crystal, symmetry, system, theory, remark, result
Ca2Pd2Bi, C2/c, "(100) surface, 14.6 Å film", r2SCAN meta-GGA, -, density of states within about 0.2 eV of the Fermi level 0.274 states/eV per atom
Lu3TaO7, "C222_1, #20", "substitutional Pb on the Lu site (7-fold site), 1 in 12", r2SCAN meta-GGA, -, net spin moment of the cell 1 μB; largest spin moment on one atom 0.217 μB
La3Zn2(101) slab, "I4/mmm, #139", 7.3 Å film, r2SCAN+rVV10, -, surface energy 1.13 J/m2
MnPd3Al4, "P4/mmm, #123", "substitutional Re on the Mn site, 1 in 4", r2SCAN meta-GGA, doubtful, substitution energy 0.03 eV